r2SCAN meta-GGA predicts that Mo at the Σ9 (114)[1-10] symmetric tilt grain boundary in fcc Rh (0.82 solute atoms per nm²) (remark: this method missed its lab check) has a segregation energy from its most stable site in bulk Rh (negative if bound) (most stable site) of -0.22 eV.